Formula  Space group  System  Theory  Density of states within about 0.4 eV of the Fermi level [states/eV per atom]
Ta$_{3}$Nb$_{2}$C$_{5}$  C2/m  Hf at the Ta position (site 2 of 2), 11.1% Hf  LDA  0.335
BaRu2P2  I4/mmm  -  PBEsol  0.340